r²SCAN run on WSSe, neutral S-on-W antisite in a sheet, 36-atom cell finished: thickness d from the bottommost to the topmost atom = 3.333 Å, average outward displacement of the defect's nearest neighbors = 0.076 Å, max. displacement of host atoms = 0.187 Å